Ag7 In1 O4 (R3̄m, No. 166)
functional: PBE
hole mass (harmonic mean over directions): 0.343 m_e

Ba2ZrTiO6 (Fm-3m), -1.5% uniaxial strain along [110], other dimensions held
functional: rev-vdW-DF2
remark: doubtful
hole mass (harmonic mean over directions): 1.140 m_e

SnGe2SiO8 (C2/m), -0.5% biaxial strain in the (001) plane
functional: MS2
hole mass (harmonic mean over directions): 1.400 m_e

O9 Ta2 Te2 (Fdd2, No. 43)
functional: PBEsol
remark: doubtful
hole mass (harmonic mean over directions): 1.419 m_e